| crystal | system | theory | remark | result |
|---|---|---|---|---|
| NiAl(110) on BaF2(110) (fluorite structure) | - | r²SCAN+rVV10 with HSE06 band edges | - | electron Schottky barrier 2.78 eV |
| Hf2Si on Si(001), with segregated Ti | - | r²SCAN with HSE06 band edges | this method failed its lab check | electron Schottky barrier 0.27 eV; hole Schottky barrier 0.85 eV |
| CaF₂(111)–Bi(0001) interface | - | r²SCAN+rVV10 with HSE06 band edges | - | electron Schottky barrier 3.90 eV |
| WRh₃/Ge(110) contact | - | r²SCAN with HSE06 band edges | this method failed its lab check | electron Schottky barrier 0.67 eV; hole Schottky barrier -0.02 eV |
| ML ZrS₂ on a graphite electrode | - | r²SCAN+rVV10 with HSE06 band edges | this method failed a lab check: a barrier's change between two contacts, against spectra | electron Schottky barrier 0.253 eV; hole Schottky barrier 1.733 eV |
| ScIr/AlGaN₂(10-10) contact | - | r²SCAN with HSE06 band edges | this method failed its lab check | electron Schottky barrier 1.57 eV; hole Schottky barrier 2.61 eV |
| baddeleyite-structured ZrO₂(111)–Na(110) interface | - | r²SCAN+rVV10 with HSE06 band edges | - | electron Schottky barrier 0.52 eV |
| Cu₃Al(100) on SiO₂(101) (I-42d) | - | r²SCAN+rVV10 with HSE06 band edges | this method failed a lab check: a barrier's change between two metals on one substrate | electron Schottky barrier 3.08 eV; hole Schottky barrier 4.75 eV |
| C₄₉-TiSi₂/Si(111) contact, with segregated O | - | r²SCAN with HSE06 band edges | this method failed its lab check | electron Schottky barrier 0.38 eV; hole Schottky barrier 0.73 eV |
| HfTe₂(0001) on cubic GeTe(110) | - | r²SCAN+rVV10 with HSE06 band edges | this method failed a lab check: a barrier's change between two metals on one substrate | electron Schottky barrier 0.32 eV; hole Schottky barrier -0.04 eV |
| Zn impurity on the Ga site at the Pt(001)/GaAs(001) interface | impurity sheet density 1.56×10¹⁴ cm⁻² | DFT-r2SCAN | an idealized interface; this method failed its lab check on Si and Ge | Schottky barrier height for electrons, φBn 0.88 eV; p-type Schottky barrier height 0.08 eV |
| WSi₂(001) on Sr₃Ti₂O₇(001) | - | r²SCAN+rVV10 with HSE06 band edges | this method failed a lab check: a barrier's change between two metals on one substrate | electron Schottky barrier 0.24 eV; hole Schottky barrier 3.22 eV |
| amorphous GaLaO3 on monolayer WSe2 | - | r²SCAN with hybrid band edges | a learned potential made the glass; this method failed its lab check | electron injection barrier 1.962 eV; hole injection barrier 1.552 eV |
| YCo₅(10-10) on Ca₂Si(001) | - | r²SCAN+rVV10 with HSE06 band edges | this method failed a lab check: a barrier's change between two metals on one substrate | electron Schottky barrier 0.78 eV; hole Schottky barrier -0.10 eV |
| La₄Rh₃/Si(001) contact | - | r²SCAN with HSE06 band edges | this method failed its lab check | electron Schottky barrier 0.46 eV; hole Schottky barrier 0.66 eV |
| Fe(111) on InSe(0001) (P6₃/mmc) | - | r²SCAN+rVV10 with HSE06 band edges | this method failed a lab check: a barrier's change between two metals on one substrate | electron Schottky barrier 0.12 eV; hole Schottky barrier 1.00 eV |
| LaSn₃/AlAs(110) contact | - | r²SCAN with HSE06 band edges | this method failed its lab check | electron Schottky barrier 0.96 eV; hole Schottky barrier 1.03 eV |
| BaWO₄(101)–Tl(0001) interface | - | r²SCAN+rVV10 with HSE06 band edges | - | electron Schottky barrier 2.40 eV |
| Zr(0001) on LaTaO₄(100) | - | r²SCAN+rVV10 with HSE06 band edges | this method failed a lab check: a barrier's change between two metals on one substrate | electron Schottky barrier 0.30 eV; hole Schottky barrier 4.70 eV |
| TiW(100) [bcc (100)] on NaH(100) | - | r²SCAN+rVV10 with HSE06 band edges | this method failed a lab check: a barrier's change between two metals on one substrate | electron Schottky barrier 1.00 eV; hole Schottky barrier 3.89 eV |
| VB(111) on RbDyO₂(10-14) | - | r²SCAN+rVV10 with HSE06 band edges | this method failed a lab check: a barrier's change between two metals on one substrate; 4f levels left out | electron Schottky barrier 1.16 eV; hole Schottky barrier 3.88 eV |
| ML SnO on a NbSe₂ electrode | - | r²SCAN+rVV10 with HSE06 band edges | this method failed a lab check: a barrier's change between two contacts, against spectra | electron Schottky barrier 3.026 eV; hole Schottky barrier 0.962 eV |
| RhSi(110) on BaSrTi₂O₆(100) [perovskite (110)] | - | r²SCAN+rVV10 with HSE06 band edges | this method failed a lab check: a barrier's change between two metals on one substrate | electron Schottky barrier 0.08 eV; hole Schottky barrier 3.22 eV |
| ZrPtGe(001) on Ba₂NF(0001) | - | r²SCAN+rVV10 with HSE06 band edges | this method failed a lab check: a barrier's change between two metals on one substrate | electron Schottky barrier 1.21 eV; hole Schottky barrier 0.63 eV |